{"compound": "HfPtPd₂", "space_group": "I4/mmm", "method": "MACE-MPA-0 (machine-learned potential)", "lowest zone-centre optic mode frequency (negative when imaginary) [cm⁻¹]": 97.55}
{"compound": "Ti3VAl2N2", "space_group": "P3m1", "method": "GGA-PBEsol", "lowest zone-centre optic mode frequency (negative when imaginary) [cm⁻¹]": 106.0, "ab-plane electron-phonon resistivity at room temperature [micro-ohm cm]": 22.01, "300 K lattice-scattering resistivity along c [micro-ohm cm]": 64.15, "electron-phonon interaction constant lambda": 0.346, "electronic mean free path at room temperature [nm]": 5.815}
{"compound": "CuSiP₂", "space_group": "P-4m2", "method": "PET-OMat-S (machine-learned potential)", "lowest zone-centre optic mode frequency (negative when imaginary) [cm⁻¹]": 120.0}
{"compound": "L12 Ni₃Co", "system": "biaxially strained by +1.6% in the (001) plane", "method": "GGA-PBEsol", "lowest zone-centre optic mode frequency (negative when imaginary) [cm⁻¹]": 190.3}
{"compound": "Rh₂NiSb", "space_group": "I4/mmm", "method": "SevenNet-l3i5 (machine-learned potential)", "lowest zone-centre optic mode frequency (negative when imaginary) [cm⁻¹]": 109.4}
{"compound": "Mo3Al5", "space_group": "Cmmm", "method": "GAM", "lowest zone-centre optic mode frequency (negative when imaginary) [cm⁻¹]": 160.0}
{"compound": "BaMgAl", "space_group": "I4/mmm", "system": "+2% uniaxial strain along [110], other dimensions held", "method": "r²SCAN", "lowest zone-centre optic mode frequency (negative when imaginary) [cm⁻¹]": 67.03}
{"compound": "Nb₆VAl", "space_group": "Cmmm", "method": "PET-MAD-S 1.6 (machine-learned potential)", "lowest zone-centre optic mode frequency (negative when imaginary) [cm⁻¹]": 109.0}
{"compound": "NbCuZn", "space_group": "P-6m2", "system": "on the lattice of NbIrZn", "method": "PET-MAD-S 1.6 (machine-learned potential)", "lowest zone-centre optic mode frequency (negative when imaginary) [cm⁻¹]": 86.66}
{"compound": "rhombohedral BiAlO₃", "system": "+2.4% equibiaxial strain in (11-20), other strain components zero", "method": "GGA-PBEsol", "lowest zone-centre optic mode frequency (negative when imaginary) [cm⁻¹]": 69.66, "relative permittivity εr (electronic contribution, averaged over directions)": 5.938, "directionally averaged long-wavelength refractive index": 2.437}
{"compound": "Lu₂Si₂O₇", "space_group": "Fd-3m", "method": "r²SCAN", "lowest zone-centre optic mode frequency (negative when imaginary) [cm⁻¹]": 43.44}
{"compound": "SrLa2S2F4", "space_group": "I4/mmm", "system": "-1% biaxial strain in the (001) plane", "method": "PET-MAD-S 1.6 (machine-learned potential)", "lowest zone-centre optic mode frequency (negative when imaginary) [cm⁻¹]": 70.11}